Fm-3m Ag(111)/R-3m RbSmSe2(10-14) interface, coincidence cell 2 by r²SCAN+rVV10 (remark: this method failed a lab check: work of separation) -> work of interfacial separation 0.726 J/m²